Within LDA, cubic TiNb$_3$ (#225) is found to have a V/N of 16.7 A^3/atom.

Within HSE06, monoclinic Pb$_2$CrSbO$_6$ (#12) is found to have a directionally averaged hole effective mass (harmonic mean) of 1.280 m_0 and a largest atomic spin magnetic moment of 2.607 μ_B.

cubic AuZn (#198) was studied in SG4 (remark: doubtful: the k-mesh, or the interpolation on it, may be too coarse), where its DOS within ~0.2 eV of E$_F$ equals 0.235 states/eV per atom.

tetragonal Pd$_2$InCu$_3$ (#123) (fixed Pd$_2$AgCu$_3$ cell) was studied in PBEsol, where its ρ$_0$ × λ (∥ c) equals 9.631 10⁻¹⁶ Ω m².